Simulation summary

- CdZnTe₂ (cadmium zinc telluride) (P4̄m2), Heᵢ defect: r²SCAN binding energy of one added He atom -0.39 eV, volume that one added He atom takes up 4.0 Å³, change of the cell's net moment with one He atom added 0.00 μB
- CuNbO₃F (P1̄): r2SCAN+U bulk modulus 110 GPa
- Ga2Ti5N3 (R-3m), interstitial Br: r²SCAN change of the cell's net moment with one Br atom added 0.00 μB
- TaBe₈Sn₇As₁₆ (tantalum beryllium tin arsenide) (I4̄): r2SCANh magnetic moment 0.0 μB per atom
- MgCd₇In₁₆Br₃₂ (magnesium cadmium indium bromide) (C2/m): HSEsol formation energy -0.8 eV per atom
- GeMoO4 (I41md): r2SCAN+U volume 10 Å³ per atom
- Cr2AlC MAX phase (P63/mmc), (10-12) surface: r²SCAN work function 4.2 eV
- LuYO3 (Pnma): r²SCAN formation energy -3.8 eV per atom